{"formula": "Ag1 Bi1 Se4 Sn2", "sg": "P2/m", "xc": "r2SCAN+rVV10", "shear elastic modulus [GPa]": 23.9, "Young's modulus [GPa]": 63.4, "negative ratio of transverse to axial strain": 0.33, "ρ [g/cm3]": 7.06, "K [GPa]": 60.6, "universal anisotropy index (5G_V/GR + KV/KR − 6)": 1.7}